Computed values

Co2MnLu2 (Immm), (001)-oriented surface
functional: r2SCAN meta-GGA
surface energy: 1.44 J/m²

Pd5Mg2Te (Pbam), (041)-oriented surface
functional: r2SCAN meta-GGA
surface energy: 0.97 J/m²

ZrY3N4 (Cmmm), (010)-oriented surface
functional: r2SCAN meta-GGA
surface energy: 1.25 J/m²

Al8In3VSb12 (P1), (231)-oriented surface
functional: r²SCAN+rVV10
surface energy: 0.72 J/m²

AgAsO2 (C2), (20-1)-oriented surface
functional: r2SCAN meta-GGA
surface energy: 0.47 J/m²

CrNaSi2O6 (C2/c), (110)-oriented surface
functional: r²SCAN+U
surface energy: 1.18 J/m²

Pd4Hf3As4 (Pm), (210)-oriented surface
functional: r2SCAN meta-GGA
surface energy: 1.09 J/m²

V6GeSi (Pm-3), (201)-oriented surface
functional: r2SCAN meta-GGA
surface energy: 2.56 J/m²

AuNb2Ta (Cmmm), (001)-oriented surface
functional: r2SCAN meta-GGA
surface energy: 1.68 J/m²

MgGa2Te2Se2 (C2), (11-1) surface
functional: r²SCAN+rVV10
surface energy: 0.53 J/m²

Mn6TbGe6 (P6/mmm), (10-10)-oriented surface
functional: RPBE
surface energy: 1.30 J/m²

GaSrSiH (P3m1), (11-20)-oriented surface
functional: r2SCAN meta-GGA
surface energy: 0.90 J/m²

CsGaH3 (C2/m), (1-10) surface
functional: r2SCAN meta-GGA
surface energy: 0.12 J/m²

RuGaSr2O6 (C2/m), (010)-oriented surface
functional: r2SCAN meta-GGA
surface energy: 1.33 J/m²

Zn3CuCa (Cmcm), (110)-oriented surface
functional: r²SCAN+rVV10
surface energy: 1.04 J/m²

IrB (P-6m2), (11-21)-oriented surface
functional: DFT (PBEsol)
surface energy: 2.19 J/m²

FeZr3N (Cmcm), (011)-oriented surface
functional: r2SCAN meta-GGA
surface energy: 1.90 J/m²

ZnBeO2 (I-42d), (103) surface
functional: r²SCAN+rVV10
surface energy: 1.83 J/m²

Al24Ga7FeN32 (Cm), (10-1)-oriented surface
functional: r2SCAN meta-GGA
remark: may be polar
surface energy: 3.09 J/m²

AlInCu2SeS3 (P1), (010)-oriented surface
functional: r2SCAN meta-GGA
surface energy: 0.48 J/m²

Au7Pd5 (C2/m), (100)-oriented surface
functional: RPBE
surface energy: 0.89 J/m²

GaIn2P3 (I-4m2), (116)-oriented surface
functional: r2SCAN meta-GGA
surface energy: 0.74 J/m²

C4H4N2S2 (P2_1/c), (010)-oriented surface
functional: r²SCAN+rVV10
surface energy: 0.16 J/m²

CuCdInSe3 (I-42d), (105) surface
functional: r²SCAN+rVV10
surface energy: 0.56 J/m²

V2Cu3O8 (P-1), (1-10)-oriented surface
functional: r2SCAN meta-GGA
surface energy: 0.60 J/m²

cubic Laves phase Al2Sc, (110)-oriented surface
functional: r2SCAN meta-GGA
surface energy: 1.51 J/m²

Ga7Gd24SbO48 (Cm), (111)-oriented surface
functional: r2SCAN meta-GGA
surface energy: 1.12 J/m²

RuNb4 (C2/m), (20-1)-oriented surface
functional: r2SCAN meta-GGA
surface energy: 2.63 J/m²

CoSr4O6 (R-3c), (11-20)-oriented surface, no spin
functional: r²SCAN+rVV10
surface energy: 1.13 J/m²

CdCu2GeTe2S2 (C2), (101)-oriented surface
functional: r2SCAN meta-GGA
surface energy: 0.40 J/m²

HoRhSn (P-62m), (10-10) surface
functional: r2SCAN meta-GGA
surface energy: 1.43 J/m²

MoCdN2 (P6_3mc), (0001)-oriented surface
functional: r²SCAN+rVV10
surface energy: 1.29 J/m²